Q: What does r2SCAN+rVV10 give for Cu/Cu(111), single adatom at a B-type step with alternating Cu and Zn edge atoms (remark: the added element's arrangement is assumed)?
A: The adatom energy at the step bottom relative to the terrace is -0.673 eV.

Q: What does RPBE give for Ir/Ir(111), single adatom at an A-type step with alternating Ir and Ge edge atoms (remark: the adatom is metastable, as it's lower once it enters or rearranges the surface; the added element's arrangement is assumed)?
A: The adatom energy at the step bottom relative to the terrace is -1.268 eV.